| compound | space group | functional | result |
|---|---|---|---|
| AgLuFr₂F₆ | Fm3̄m, No. 225 | DFT-r2SCAN | theoretical Eg (direct) 3.95 eV; theoretical band gap with SOC 3.63 eV; theoretical SOC-corrected minimum direct gap 3.87 eV |
| C₁₀H₈BiCl₃N₂ | P1̄, No. 2 | r²SCAN+rVV10 shifted to the HSE06 gap | RI at 589 nm (43° from the c axis) 1.78; index of refraction at 44° to the b-axis for a wavelength of 589 nm 2.05; index of refraction at 37° to the a-axis for a wavelength of 589 nm 2.07 |
| LaRhPtGa2 | P4/nmm | DFT-r2SCAN | unscreened plasma frequency 3.84 eV; r.m.s. Fermi speed 4.99 ×10⁵ m/s; ρ·λ 17.9 ×10⁻¹⁶ Ω m²; lowest plasma frequency ωp 2.75 eV; ħω_p (max) 4.29 eV; electrical resistivity times electron mean free path (ρ·λ) for transport along the best axis 14.5 ×10⁻¹⁶ Ω m² |
| A15 GaMo₃ | - | DFT-r2SCAN | reflectance at a wavelength of 450 nm 58 %; reflectance at a wavelength of 550 nm 59 %; reflectance at a wavelength of 633 nm 58 %; reflectance at a wavelength of 650 nm 58 % |
| MnBi₂Cs₂S₅ | Pnma, No. 62 | r²SCAN+rVV10 | splitting between the top valence band and the next same-spin band 0.00 eV |
| InSr₃N₃ | P6₃/m, No. 176 | DFT-HSE06 | theoretical Eg (direct) 1.32 eV; theoretical band gap with SOC 1.17 eV |
| InRuPa | C2/m, No. 12 | DFT-r2SCAN | ⟨q_Bader⟩(Pa) 1.33 e; ⟨q_Bader⟩(Ru) -1.13 e; ⟨q_Bader⟩(In) -0.21 e |
| InAg₂Ca₂ | P4/mbm, No. 127 | DFT-r2SCAN | reflection dip wavelength λ_dip 600 nm; reflectance at the dip 60 % |
| Ba₈Ga₁₀O₄₁B₁₂ | P1̄, No. 2 | DFT-r2SCAN | electron occupation of the 2p subshell per boron atom 1.0; occupied B 2p band centre relative to the VBM -4.24 eV; electron occupation of the 2p subshell per oxygen atom 5.0; occupied O 2p band centre relative to the VBM -2.56 eV |
| In₃PtLa₃Ge₂ | P6̄2m, No. 189 | DFT-r2SCAN | minimum platinum–indium bond distance d_min 2.88 Å; minimum indium–germanium bond distance d_min 2.96 Å; minimum lanthanum–platinum bond distance d_min 3.09 Å |
| La₇SbS₅ | Cmcm, No. 63 | r²SCAN+rVV10 | ΔEf -2.11 eV/atom |
| Y2MoTe3O12 | Pnma | r²SCAN+rVV10 | stiffness coefficient c44 64.4 GPa; stiffness coefficient c55 40.9 GPa; stiffness coefficient c66 35.5 GPa |
| AgRhY₂C | P4/mmm, No. 123 | DFT-r2SCAN | Y-site Vzz -15.0 ×10²¹ V/m²; (Vxx − Vyy)/Vzz at the Y site 0.41; Rh-site Vzz -19.2 ×10²¹ V/m²; (Vxx − Vyy)/Vzz at the Rh site 0.00; Ag-site Vzz -3.66 ×10²¹ V/m²; (Vxx − Vyy)/Vzz at the Ag site 0.00 |
| HgCe₃K₃Se₈ | C2/m, No. 12 | r²SCAN+rVV10 | magnetization 0.025 T; spin polarisation at the Fermi level 100 % |
| VCa₂F₈ | C2/m, No. 12 | r²SCAN+U | splitting between the top valence band and the next same-spin band 1.48 eV; E_VBM − E_VBM(opposite spin) 1.51 eV |
| Al₃AuLa | I4mm, No. 107 | DFT-r2SCAN | B0 92 GPa |